cubic Rb3Bi (Fm-3m): calculated and measured properties

Lattice constant a. Calculations give 9 Å with r2SCAN meta-GGA, 9.045 Å with HSE06 hybrid DFT and 8.914 Å with DFT (PBEsol). Experiment gives 8.898 Å (Fe3Al type (D0_3)).

Density. Calculations give 4.178 g/cm³ with HSE06 hybrid DFT, 4.4 g/cm³ with r²SCAN+rVV10, 4.364 g/cm³ with DFT (PBEsol) and 4.24 g/cm³ with r2SCAN meta-GGA. Measurements give 4.27 g/cm³ (cubic, X-ray density).